{"compound": "DyRu₂BP", "space_group": "Cmcm, orthorhombic", "system": "-1.5% biaxial strain in the (001) plane", "method": "HSE06", "computed energy gap [eV]": 0.00}
{"compound": "Fe₁₃Ge₃", "space_group": "Pm-3m, cubic", "system": "-3% uniaxial strain along [111]", "method": "HSE06", "near-Fermi-level density of states (DOS, window half-width ≈ 0.4 eV) [states/eV per atom]": 0.334, "spin polarisation of the electronic states near the Fermi level [%]": -29.21, "largest single-site spin moment (m_max) [μ_B]": 3.134}
{"compound": "bronze-phase TiO₂", "system": "-0.5% uniaxial strain along [100]", "method": "MS0", "computed energy gap [eV]": 3.31, "experiment": "TiO2 (TiO2 (B), C2/m): band gap 3.0 eV (n-type)"}
{"compound": "Ag₃Pd₃InSb", "space_group": "Imm2, orthorhombic", "system": "-1.2% biaxial strain in the (010) plane", "method": "r2SCAN+SOC", "computed energy gap [eV]": 0.00}
{"compound": "CsKBi₃", "space_group": "Fmmm, orthorhombic", "method": "PBEsol", "formation enthalpy [eV per atom]": -0.28}
{"compound": "Zr₂N₂O", "space_group": "I4/mmm, tetragonal", "system": "+3% biaxial strain in the (100) plane, other dimensions held", "method": "SCAN+rVV10", "computed energy gap [eV]": 2.08}
{"compound": "Ni₈Si", "space_group": "I4/mmm, tetragonal", "method": "optB88-vdW", "near-Fermi-level density of states (DOS, window half-width ≈ 0.2 eV) [states/eV per atom]": 1.242, "spin polarisation of the electronic states near the Fermi level [%]": -41.76, "largest single-site spin moment (m_max) [μ_B]": 0.314}
{"compound": "BaSiP₂O₈", "space_group": "C2/m, monoclinic", "system": "-0.8% biaxial strain in the (001) plane", "method": "PBEsol", "strain energy per atom [meV/atom]": 1.566, "mean in-plane normal stress in the tension-positive convention [GPa]": -2.118}